First-principles data

(11-20)-oriented ThHg2 surface (P6_3/mmc), 7.2-Å-thick slab by PBEsol → surface energy per unit area 1.20 J/m²
Zr2CN (R-3m), (11-20) surface, 6.6 Å film by PET-OMat-S (machine-learned potential) → surface energy per unit area 2.67 J/m²
(001)-oriented B20 nickel monosilicide surface (P2_13), 11.3-Å-thick slab by AM05 → surface energy per unit area 1.25 J/m²
Ni2Cu3 (I4/mmm), (110) surface, 5.3 Å film by MACE-MPA-0 (machine-learned potential) → surface energy per unit area 1.71 J/m²
NbC (P63/mmc), (10-10) surface, 12.8 Å film by PBEsol (remark: doubtful: it includes the strain energy of another functional's geometry) → surface energy per unit area 2.19 J/m² [observed: NbC (Fm-3m): mean surface energy 2.35 J/m²]
(0001)-oriented rh-indium oxide surface, 4.9-Å-thick slab by PBE+D3 (remark: doubtful: it includes the strain energy of another functional's geometry) → surface energy per unit area 1.39 J/m²
(110)-oriented ordered Ba0.5Sr0.5FCl surface (Imma), 4.3-Å-thick slab by revTPSS (remark: doubtful: it includes the strain energy of another functional's geometry) → surface energy per unit area 0.26 J/m²
(010)-oriented Al2Cu surface (Cmcm), 5.8-Å-thick slab by r2SCAN+D3(BJ)-ATM → surface energy per unit area 1.47 J/m²